Simulation summary

With HSE06, we obtain for a Fe substitutional on Ge in α-quartz GeO2 (P3121) (remark: this method missed its lab check on levels) a classical barrier for nonradiative electron capture in the 0 charge state of 0.64 eV and a vertical emission energy for radiative electron capture by the 0 state of 1.85 eV.